formula  system  method  remark  result
rhenium–osmium neutral-atom pair in isolation  collision: head-on, energy: CM frame, electronic state: lowest found  scalar-relativistic LDA  not checked against measurements  distance of closest approach r_0 at E = 300 eV 0.987 Å; distance of closest approach r_0 at E = 1000 eV 0.763 Å; distance of closest approach r_0 at E = 3000 eV 0.581 Å
lanthanum–rhenium neutral-atom pair in isolation  collision: head-on, energy: CM frame, electronic state: lowest found  scalar-relativistic MP2  not checked against measurements; lacks spin-orbit coupling, which matters here; less sure, as one determinant describes the pair poorly  distance of closest approach r_0 at E = 300 eV 1.008 Å
hafnium–thallium neutral-atom pair in isolation  collision: head-on, energy: CM frame, electronic state: lowest found  scalar-relativistic PBE0  not checked against measurements; lacks spin-orbit coupling, which matters here  distance of closest approach r_0 at E = 1 eV 2.227 Å; distance of closest approach r_0 at E = 3 eV 2.082 Å; distance of closest approach r_0 at E = 10 eV 1.842 Å; distance of closest approach r_0 at E = 30 eV 1.576 Å; distance of closest approach r_0 at E = 100 eV 1.272 Å